Y6AsO12 [R-3, No. 148] by r2SCAN (remark: without LO-TO splitting) => highest zone-center phonon frequency 656 cm-1
CsAlBr4 [Pnma] by r²SCAN+rVV10 (remark: has imaginary modes; without LO-TO splitting) => highest zone-center phonon frequency 430 cm-1